Computed values

Crystal & Space group & measured & Method & Result \\
\hline
C11H11NO4 & P-1 & - & r2SCAN+rVV10 shifted to the HSE06 gap & RI at 589 nm (along a) 1.56; refractive index for 589 nm light polarised at an angle of 19° to the b-axis 2.02; n at 589 nm along the indicatrix axis 29° from the crystallographic c axis 2.26 \\
Sm2PrCs3Se6 & C2/m, #12 & - & r2SCAN+rVV10 shifted to the HSE06 gap & n(589 nm, E ⊥ ab) 2.36; refractive index nb at 589 nm 2.49; RI at 589 nm (along a) 2.49 \\
YS2H2Cl & P2_1/m, #11 & - & r2SCAN+rVV10 shifted to the HSE06 gap & n(589 nm) at 46° from the a axis 2.07; n at 589 nm along the indicatrix axis 33° from the crystallographic c axis 2.11; refractive index nb at 589 nm 2.13 \\
C2H6ClN5 & P2_12_12_1, #19 & - & r2SCAN+rVV10 shifted to the HSE06 gap & RI at 589 nm (along a) 1.75; refractive index nb at 589 nm 1.89; real part of the refractive index for E ∥ c at 589 nm 1.63 \\
Sr3UN4 & P2/c & - & r2SCAN shifted to the HSE06 gap & n(589 nm) at 10° from the a axis 2.57; refractive index nb at 589 nm 2.65; RI at 589 nm (close to the ab-plane normal) 2.71 \\
Gd2O2(CO3) & Cmcm & - & r2SCAN shifted to the HSE06 gap & RI at 589 nm (along a) 1.83; refractive index nb at 589 nm 1.93; real part of the refractive index for E ∥ c at 589 nm 1.92 \\
BaCd2Sb2 & P-3m1 & - & r2SCAN+rVV10 shifted to the HSE06 gap & index of refraction at 589 nm for light polarized perpendicular to the c-axis 4.63; real part of the refractive index for E ∥ c at 589 nm 5.08 \\
C4H5IN4O2 & P-1, #2 & - & r2SCAN+rVV10 shifted to the HSE06 gap & n(589 nm) at 30° from the a axis 1.58; n at 589 nm along the indicatrix axis 55° from the crystallographic c axis 1.96; refractive index for 589 nm light polarised at an angle of 8° to the b-axis 2.12 \\
Bi2AgYS5 & Cmc2_1, #36 & - & r2SCAN+rVV10 shifted to the HSE06 gap & RI at 589 nm (along a) 3.37; refractive index nb at 589 nm 3.29; real part of the refractive index for E ∥ c at 589 nm 3.22 \\
Ta3SeIBr6 & P3m1 & - & r2SCAN+rVV10 shifted to the HSE06 gap & index of refraction at 589 nm for light polarized perpendicular to the c-axis 2.29; real part of the refractive index for E ∥ c at 589 nm 2.83 \\
CrSiF6 & P-1, #2 & - & r2SCAN+U shifted to the HSE06 gap & refractive index for 589 nm light polarised at an angle of 60° to the b-axis 1.42; refractive index for 589 nm light polarised at an angle of 30° to the b-axis 1.43; n at 589 nm along the indicatrix axis 31° from the crystallographic c axis 1.43 \\
MgK2GeSe4 & I-42m, #121 & - & r2SCAN+rVV10 shifted to the HSE06 gap & index of refraction at 589 nm for light polarized perpendicular to the c-axis 2.30; real part of the refractive index for E ∥ c at 589 nm 2.45 \\
PdCoCa2O5 & Cmc2_1, #36 & - & r2SCAN+U shifted to the HSE06 gap & RI at 589 nm (along a) 2.95; refractive index nb at 589 nm 3.48; real part of the refractive index for E ∥ c at 589 nm 2.57 \\
BiSr2NaO & P4/mmm, #123 & - & r2SCAN+rVV10 shifted to the HSE06 gap & index of refraction at 589 nm for light polarized perpendicular to the c-axis 3.08; real part of the refractive index for E ∥ c at 589 nm 3.02 \\
YTm2Cs3S6 & C2/m, #12 & - & r2SCAN+rVV10 shifted to the HSE06 gap & n(589 nm, E ⊥ ab) 2.23; refractive index nb at 589 nm 2.29; RI at 589 nm (along a) 2.29 \\
Bi4O5I2 & P2_1, #4 & - & r2SCAN shifted to the HSE06 gap & n(589 nm) at 23° from the a axis 2.49; n at 589 nm along the indicatrix axis 33° from the crystallographic c axis 2.55; refractive index nb at 589 nm 2.57 \\
Cu2O & Cmcm, #63 & Cu2O (Pn-3m): refractive index 2.787 (at 589 nm); Cu2O (cuprite, Pn-3m): refractive index 2.849 (298 K, red light) & r2SCAN shifted to the HSE06 gap & RI at 589 nm (along a) 2.78; refractive index nb at 589 nm 2.77; real part of the refractive index for E ∥ c at 589 nm 2.77 \\
In2FeBiO6 & R3, #146 & - & r2SCAN+U shifted to the HSE06 gap & index of refraction at 589 nm for light polarized perpendicular to the c-axis 2.45; real part of the refractive index for E ∥ c at 589 nm 2.40 \\
C10H12Co2N2O10 & P21/c & - & r2SCAN+rVV10 shifted to the HSE06 gap & n at 589 nm along the indicatrix axis 21° from the crystallographic c axis 1.64; n(589 nm) at 20° from the a axis 1.70; refractive index nb at 589 nm 1.72 \\
Mn4CrF10 & R-3m & - & r2SCAN+U shifted to the HSE06 gap & index of refraction at 589 nm for light polarized perpendicular to the c-axis 1.56; real part of the refractive index for E ∥ c at 589 nm 1.57 \\
Sn2Ni2SrO7 & I4/mmm, #139 & - & r2SCAN+U shifted to the HSE06 gap & index of refraction at 589 nm for light polarized perpendicular to the c-axis 2.02; real part of the refractive index for E ∥ c at 589 nm 2.01 \\
RuTeSe & Fdd2, #43 & - & r2SCAN shifted to the HSE06 gap & RI at 589 nm (along a) 5.08; refractive index nb at 589 nm 5.31; real part of the refractive index for E ∥ c at 589 nm 4.50 \\
In4AuBiSe8 & R3m, #160 & - & r2SCAN+rVV10 shifted to the HSE06 gap & index of refraction at 589 nm for light polarized perpendicular to the c-axis 3.59; real part of the refractive index for E ∥ c at 589 nm 3.65 \\
RbCrBr3 & P-1 & - & r2SCAN+U+rVV10 shifted to the HSE06 gap & n(589 nm) at 52° from the a axis 1.82; n at 589 nm along the indicatrix axis 26° from the crystallographic c axis 1.84; n(589 nm) at 38° from the a axis 1.88 \\
C14H11CrNO2 & P-1 & - & r2SCAN+rVV10 shifted to the HSE06 gap & n at 589 nm along the indicatrix axis 3° from the crystallographic c axis 1.91; refractive index nb at 589 nm 2.14; n(589 nm) for E ⊥ bc 2.29 \\
SnCe2Cs2S6 & C2/m, #12 & - & r2SCAN+rVV10 shifted to the HSE06 gap & RI at 589 nm (along a) 1.38; refractive index nb at 589 nm 1.40; n(589 nm, E ⊥ ab) 2.28 \\
C3HAg2N3O3 & C2/c, #15 & - & r2SCAN+rVV10 shifted to the HSE06 gap & n at 589 nm along the indicatrix axis 27° from the crystallographic c axis 1.82; n(589 nm) at 33° from the a axis 2.13; refractive index nb at 589 nm 2.14 \\
MoNaCsS4 & P2_1/m, #11 & - & r2SCAN+rVV10 shifted to the HSE06 gap & n at 589 nm along the indicatrix axis 47° from the crystallographic c axis 2.62; n(589 nm) at 26° from the a axis 2.70; refractive index nb at 589 nm 2.75 \\
V4SnO12 & C2, #5 & - & r2SCAN shifted to the HSE06 gap & n(589 nm) at 28° from the a axis 2.04; n at 589 nm along the indicatrix axis 48° from the crystallographic c axis 2.06; refractive index nb at 589 nm 2.13 \\
weberite GaNiNa2F7 & - & - & r2SCAN+U shifted to the HSE06 gap & RI at 589 nm (along a) 1.44; refractive index nb at 589 nm 1.43; real part of the refractive index for E ∥ c at 589 nm 1.43 \\
SbOF & Pnma & - & r2SCAN+rVV10 shifted to the HSE06 gap & RI at 589 nm (along a) 2.08; refractive index nb at 589 nm 2.23; real part of the refractive index for E ∥ c at 589 nm 2.09 \\
CsIn2NpBr6 & R3 & - & r2SCAN+rVV10 shifted to the HSE06 gap & index of refraction at 589 nm for light polarized perpendicular to the c-axis 1.94; real part of the refractive index for E ∥ c at 589 nm 1.93 \\